Computed values

GFN1-xTB (tight binding) run on Nb1 S2 Se2 W1 (P-6m2), Se-site N (N_Se), 25% N substitution finished: electronic density of states near the Fermi level (within about 0.4 eV) = 0.385 states/eV per atom
LDA run on Cu1 O2 Zn1 (P3m1), O-site Cl (Cl_O) (site 2 of 6), 1/18 substitution finished: electronic density of states near the Fermi level (within about 0.4 eV) = 0.631 states/eV per atom
r2SCAN run on In1 Mg1 Pt2 Zn2 (Imm2) finished: electronic density of states near the Fermi level (within about 0.4 eV) = 0.271 states/eV per atom
r2SCAN run on ordered In0.5Ga0.5B3N2P2 (Cm) finished: electronic density of states near the Fermi level (within about 0.4 eV) = 0.103 states/eV per atom